Computed values

r2SCAN run on PdRhTe2 in Pmma finished: net magnetic moment μ = 0.00 μ_B/atom
r²SCAN+rVV10 run on NaSbClF5 in #1 finished: net magnetic moment μ = 0.00 μ_B/atom